Ti (P63/mmc), interstitial O, under 1 bar each of H2O and H2, if no compound forms | DFT (r2SCAN) (remark: this method missed its lab check on heats of solution; beyond the dilute limit, so only a formal value) | log10 of the solubility in O atoms per host atom (100 °C) 48.5 | log10 of the solubility in O atoms per host atom (400 °C) 25.9 | log10 of the solubility in O atoms per host atom (800 °C) 15.6
Co (Fm-3m), interstitial O, ferromagnetic, under 1 bar of O2, if no compound forms | RPBE (remark: this method missed its lab check on heats of solution) | log10 of the solubility in O atoms per host atom (100 °C) -7.0 | log10 of the solubility in O atoms per host atom (400 °C) -5.9 | log10 of the solubility in O atoms per host atom (800 °C) -5.4
Os (osmium) (P63/mmc, no. 194), vacancy-trapped oxygen, vacancies in thermal equilibrium, O2 partial pressure of 1 bar, neglecting compound formation | r²SCAN+rVV10 on rescaled r²SCAN geometries (remark: not checked against measurements) | log10 of the solubility in O atoms per host atom (100 °C) -36.7 | log10 of the solubility in O atoms per host atom (400 °C) -22.4 | log10 of the solubility in O atoms per host atom (800 °C) -15.7
Ag (Fm-3m), interstitial O, under 1 bar each of H2O and H2, if no compound forms | PBEsol on rescaled r²SCAN geometries (remark: the same calculation in r2SCAN missed its lab check on heats of solution) | log10 of the solubility in O atoms per host atom (100 °C) -38.6 | log10 of the solubility in O atoms per host atom (400 °C) -22.2 | log10 of the solubility in O atoms per host atom (800 °C) -14.4
Au (gold) (Fm-3m, no. 225), vacancy-trapped oxygen, vacancies in thermal equilibrium, O2 partial pressure of 1 bar, neglecting compound formation | PBEsol on rescaled r²SCAN geometries (remark: not checked against measurements) | log10 of the solubility in O atoms per host atom (100 °C) -21.8 | log10 of the solubility in O atoms per host atom (400 °C) -13.6 | log10 of the solubility in O atoms per host atom (800 °C) -9.7
RhAl (rhodium aluminide) (Pm-3m, no. 221), O interstitial, H2O and H2 partial pressures of 1 bar each, compound formation neglected | PBEsol on rescaled r²SCAN geometries (remark: not checked against measurements) | log10 of the solubility in O atoms per host atom (100 °C) -39.6 | log10 of the solubility in O atoms per host atom (400 °C) -22.7 | log10 of the solubility in O atoms per host atom (800 °C) -14.7
Ni3Si (trinickel silicide) (Pm-3m, no. 221), O interstitial, H2O and H2 partial pressures of 1 bar each, compound formation neglected | r²SCAN+rVV10 on rescaled r²SCAN geometries (remark: not checked against measurements) | log10 of the solubility in O atoms per host atom (100 °C) -46.2 | log10 of the solubility in O atoms per host atom (400 °C) -26.6 | log10 of the solubility in O atoms per host atom (800 °C) -17.3
Hf (hafnium) (P63/mmc, no. 194), O interstitial, p(O2) = 1 bar, compound formation neglected | DFT (r2SCAN) (remark: this method missed its lab check on heats of solution; beyond the dilute limit, so only a formal value) | log10 of the solubility in O atoms per host atom (100 °C) 76.2 | log10 of the solubility in O atoms per host atom (400 °C) 40.2 | log10 of the solubility in O atoms per host atom (800 °C) 23.6
Pd2Si (P-62m), interstitial O, under 1 bar each of H2O and H2, if no compound forms | r²SCAN+rVV10 on rescaled r²SCAN geometries (remark: not checked against measurements) | log10 of the solubility in O atoms per host atom (100 °C) -24.9 | log10 of the solubility in O atoms per host atom (400 °C) -14.4 | log10 of the solubility in O atoms per host atom (800 °C) -9.4
RuSi (Pm-3m), interstitial O, under 1 bar of O2, if no compound forms | DFT (r2SCAN) (remark: not checked against measurements) | log10 of the solubility in O atoms per host atom (100 °C) -26.8 | log10 of the solubility in O atoms per host atom (400 °C) -16.6 | log10 of the solubility in O atoms per host atom (800 °C) -11.8
W (Pm-3n), O trapped at a vacancy, the lowest of the inequivalent W sites, vacancies in equilibrium, under 1 bar each of H2O and H2, if no compound forms | PBEsol on rescaled r²SCAN geometries (remark: not checked against measurements) | log10 of the solubility in O atoms per host atom (100 °C) -55.9 | log10 of the solubility in O atoms per host atom (400 °C) -31.6 | log10 of the solubility in O atoms per host atom (800 °C) -20.2
Pt (platinum) (Fm-3m, no. 225), vacancy-trapped oxygen, equilibrated vacancies, P_H2O = P_H2 = 1 bar, provided no compound phase forms | DFT (r2SCAN) (remark: not checked against measurements; run without spin, though r2SCAN would give the crystal moments) | log10 of the solubility in O atoms per host atom (100 °C) -46.7 | log10 of the solubility in O atoms per host atom (400 °C) -26.4 | log10 of the solubility in O atoms per host atom (800 °C) -16.9
TiSi (Pnma), interstitial O, under 1 bar each of H2O and H2, if no compound forms | r²SCAN+rVV10 on rescaled r²SCAN geometries (remark: not checked against measurements) | log10 of the solubility in O atoms per host atom (100 °C) -14.5 | log10 of the solubility in O atoms per host atom (400 °C) -8.9 | log10 of the solubility in O atoms per host atom (800 °C) -6.2
V (vanadium) (Im-3m, no. 229), O interstitial, H2O and H2 partial pressures of 1 bar each, compound formation neglected | PBEsol on rescaled r²SCAN geometries (remark: the same calculation in r2SCAN missed its lab check on heats of solution; run without spin, though r2SCAN would give the crystal moments; beyond the dilute limit, so only a formal value) | log10 of the solubility in O atoms per host atom (100 °C) 26.7 | log10 of the solubility in O atoms per host atom (400 °C) 14.0 | log10 of the solubility in O atoms per host atom (800 °C) 8.3
Ni2Si (dinickel silicide) (Pnma, no. 62), O interstitial, H2O and H2 partial pressures of 1 bar each, compound formation neglected | RPBE on rescaled r²SCAN geometries (remark: not checked against measurements) | log10 of the solubility in O atoms per host atom (100 °C) -37.9 | log10 of the solubility in O atoms per host atom (400 °C) -22.0 | log10 of the solubility in O atoms per host atom (800 °C) -14.5
Zr (zirconium) (P63/mmc, no. 194), vacancy-trapped oxygen, equilibrated vacancies, P_H2O = P_H2 = 1 bar, provided no compound phase forms | r²SCAN+rVV10 on rescaled r²SCAN geometries (remark: not checked against measurements; a site further from the vacancy may bind it more; beyond the dilute limit, so only a formal value) | log10 of the solubility in O atoms per host atom (100 °C) 18.4 | log10 of the solubility in O atoms per host atom (400 °C) 9.7 | log10 of the solubility in O atoms per host atom (800 °C) 5.8
Ta (tantalum) (Im-3m, no. 229), O interstitial, H2O and H2 partial pressures of 1 bar each, compound formation neglected | DFT (r2SCAN) (remark: this method missed its lab check on heats of solution; beyond the dilute limit, so only a formal value) | log10 of the solubility in O atoms per host atom (100 °C) 23.5 | log10 of the solubility in O atoms per host atom (400 °C) 12.3 | log10 of the solubility in O atoms per host atom (800 °C) 7.3
Al3Sc (scandium trialuminide) (Pm-3m, no. 221), O interstitial, p(O2) = 1 bar, compound formation neglected | DFT (r2SCAN) (remark: not checked against measurements; beyond the dilute limit, so only a formal value) | log10 of the solubility in O atoms per host atom (100 °C) 36.7 | log10 of the solubility in O atoms per host atom (400 °C) 18.3 | log10 of the solubility in O atoms per host atom (800 °C) 9.9
Ti5Si3 (pentatitanium trisilicide) (P63/mcm, no. 193), O interstitial, p(O2) = 1 bar, compound formation neglected | RPBE on rescaled r²SCAN geometries (remark: not checked against measurements; beyond the dilute limit, so only a formal value) | log10 of the solubility in O atoms per host atom (100 °C) 59.8 | log10 of the solubility in O atoms per host atom (400 °C) 30.7 | log10 of the solubility in O atoms per host atom (800 °C) 17.4
Nb (niobium) (Im-3m, no. 229), vacancy-trapped oxygen, equilibrated vacancies, P_H2O = P_H2 = 1 bar, provided no compound phase forms | r²SCAN+rVV10 on rescaled r²SCAN geometries (remark: not checked against measurements; beyond the dilute limit, so only a formal value) | log10 of the solubility in O atoms per host atom (100 °C) -1.8 | log10 of the solubility in O atoms per host atom (400 °C) -1.5 | log10 of the solubility in O atoms per host atom (800 °C) -1.3
Mo3Si (trimolybdenum silicide) (Pm-3n, no. 223), O interstitial, p(O2) = 1 bar, compound formation neglected | RPBE on rescaled r²SCAN geometries (remark: not checked against measurements) | log10 of the solubility in O atoms per host atom (100 °C) -18.0 | log10 of the solubility in O atoms per host atom (400 °C) -11.9 | log10 of the solubility in O atoms per host atom (800 °C) -9.1
IrSi (Pnma), interstitial O, under 1 bar each of H2O and H2, if no compound forms | RPBE on rescaled r²SCAN geometries (remark: not checked against measurements) | log10 of the solubility in O atoms per host atom (100 °C) -38.9 | log10 of the solubility in O atoms per host atom (400 °C) -22.5 | log10 of the solubility in O atoms per host atom (800 °C) -14.8
Ru (ruthenium) (P63/mmc, no. 194), vacancy-trapped oxygen, equilibrated vacancies, P_H2O = P_H2 = 1 bar, provided no compound phase forms | r²SCAN+rVV10 on rescaled r²SCAN geometries (remark: not checked against measurements) | log10 of the solubility in O atoms per host atom (100 °C) -52.2 | log10 of the solubility in O atoms per host atom (400 °C) -29.8 | log10 of the solubility in O atoms per host atom (800 °C) -19.2
TaC (tantalum carbide) (Fm-3m, no. 225), O interstitial, p(O2) = 1 bar, compound formation neglected | RPBE on rescaled r²SCAN geometries (remark: not checked against measurements) | log10 of the solubility in O atoms per host atom (100 °C) -38.8 | log10 of the solubility in O atoms per host atom (400 °C) -23.5 | log10 of the solubility in O atoms per host atom (800 °C) -16.4